Simulation summary

Calculations on CoAu2In2 (P3m1) with LDA yield a N(E) within ~0.2 eV of E_F of 0.778 states/eV per atom, a degree of spin polarisation around E_F of -42.04 % and a largest atomic spin magnetic moment of 0.824 μ_B.
Calculations on TaWIrNi5 (Amm2) with r2SCAN yield a N(E) within ~0.2 eV of E_F of 0.632 states/eV per atom, a Hill shear modulus of 105.7 GPa, a polycrystalline Young's modulus (Hill) of 280.7 GPa, an isotropic Poisson ratio (VRH) of 0.328, an isotropic aggregate V_P of 5.373 km s⁻¹ and a v_t (polycrystal) of 2.721 km s⁻¹.
Calculations on Y₂Pt₄InGa (P-3m1, trigonal) with LDA yield a N(E) within ~0.2 eV of E_F of 0.511 states/eV per atom.
With WC, we obtain for Ta₃Ru₄Ti (I4/mmm, tetragonal) a N(E) within ~0.2 eV of E_F of 0.889 states/eV per atom.